EuNb2V2 (space group P21/c) / DFT-r2SCAN / net spin moment 0.00 μB per atom
CrCoIrPdPtZn3 (space group P4mm) / DFT-r2SCAN / net spin moment 0.41 μB per atom
LiY2Cr3O6(CO3)2 (space group P-1) / DFT-r2SCAN (remark: the magnetic order is undecided) / net spin moment 0.00 μB per atom
CoAgAs (space group I4/mmm) / r2SCAN+rVV10 / net spin moment 0.00 μB per atom
Ba4TaV3O12 (space group Immm) / DFT-r2SCAN (remark: the magnetic order is undecided) / net spin moment 0.00 μB per atom
ZnPtS2 (space group Pnnm) / r2SCAN+rVV10 / net spin moment 0.00 μB per atom
ZnBeSe2 (space group P41212) / r2SCAN+rVV10 / net spin moment 0.00 μB per atom
V5Tc5O24 (space group P1) / DFT-HSE06 / net spin moment 0.00 μB per atom
Sc3Nb2Fe8Zn2 (space group I-4) / DFT-r2SCAN / net spin moment 0.89 μB per atom
BiSnCl5 (space group P21) / r2SCAN+rVV10 / net spin moment 0.00 μB per atom
Sc3Ge2 (space group P4/mbm) / DFT-r2SCAN (remark: the magnetic order is undecided) / net spin moment 0.04 μB per atom
CoNi4Be5 (space group R-3m) / DFT-r2SCAN / net spin moment 0.00 μB per atom
LaCo2As3 (space group C2/c) / r2SCAN+rVV10 (remark: the magnetic order is undecided) / net spin moment 0.20 μB per atom
ZnGeF4 (space group I-4) / DFT-r2SCAN / net spin moment 0.00 μB per atom
ScC3Bi4 (space group R-3m) / r2SCAN+rVV10 / net spin moment 0.00 μB per atom
Ag2CdO4 (space group I41/a) / DFT-r2SCAN / net spin moment 0.00 μB per atom
ZnV3O7 (space group Pnma) / r2SCAN+U / net spin moment 0.27 μB per atom
InTaO (space group C2/m) / DFT-r2SCAN / net spin moment 0.00 μB per atom
ZnNbF6 (space group P21/c) / r2SCAN+rVV10 / net spin moment 0.00 μB per atom
Ti2SiO6 (space group P-1) / r2SCAN+rVV10 / net spin moment 0.00 μB per atom
Zr5Al3C2 (space group Cmcm) / DFT-r2SCAN / net spin moment 0.00 μB per atom
Gd3Sc5O12 (space group Ia-3d) / DFT-r2SCAN (remark: the magnetic order is undecided) / net spin moment 0.00 μB per atom
MnFeHfN3 (space group P21/m) / DFT-r2SCAN / net spin moment 0.00 μB per atom
TiSbO2 (space group P-3m1) / r2SCAN+U+rVV10 / net spin moment 0.00 μB per atom